Simulation summary

bare Ru(10-10), recoil ejection of Ru from the surface, kick 25° from the outward normal at a random open azimuth to the Ru atom, which has 8 Ru-Ru bonds to the surface and is outermost, 0.92 nm² cell at 0 K, one trajectory after a recoil of 11.24 eV; r2SCAN molecular dynamics; force pulling the Ru back (at 128.13 fs): 1.05 eV/Å; force pulling the Ru back (at 162.59 fs): 0.60 eV/Å; force pulling the Ru back (at 201.72 fs): 0.33 eV/Å